Calculated properties

compound	case	functional	remark	result
SnO2 (P42/mnm) with Ta on 3.12% of the Sn sites (8.6×10²⁰ cm⁻³)	periodic array of neutral dopants, at the undoped r2SCAN lattice, no spin-orbit coupling	TASK on r²SCAN geometries	not checked against measurements	E_F − E_C (undoped host with the same number of electrons in jellium) 1.040 eV
Ru(EtCp)2 adsorbed on bare InP(110)	not dissociated, surface concentration 0.68E14 cm-2	ωB97M-V//r²SCAN+rVV10	the same calculation in r2SCAN+rVV10 missed its lab check	E_ad (negative values indicate attraction to the surface) -1.14 eV